Zn₂P₂S₆ [C2/m]; r2SCAN-L; volume per atom 20.6 Å³ per atom